{"compound": "gas-phase reaction NbCl4(NCO) → NbCl4 + NCO", "method": "CCSD(T)//PBE0-D3(BJ)", "remark": "not checked against measurements", "DH_298 (bond dissociation enthalpy) [kJ/mol]": 305.0}
{"compound": "gas-phase reaction Zn(iPr-amd)2 → Zn(iPr-amd) + iPr-amd", "system": "iPr-amd: N,N'-diisopropylacetamidinato", "method": "r2SCAN-D4//PBE0-D3(BJ)", "remark": "not checked against measurements", "DH_298 (bond dissociation enthalpy) [kJ/mol]": 355.1}